First-principles data

crystal	space group	method	remark	maximum magnetic moment on an individual atom [μ_B]	net magnetization [T]	E(lowest non-FM order) − E(FM) [meV per magnetic atom]
AgVS$_{2}$	P6$_{3}$/mmc	r2SCAN+rVV10	-	0.75	0.00	-17
Hf$_{2}$MoO$_{6}$	P$\bar{1}$	r2SCAN+U	the magnetic order is undecided	1.15	0.23	0.0